DFT results

At the r2SCAN+rVV10+SOC level, a Sn-for-In substitution (site 1 of 3) in monoclinic ordered In0.375Ga0.5Al0.125Sb in Pm, #6 (1 in 6) shows a computed energy separation between the highest filled and lowest empty states of 0.000 eV.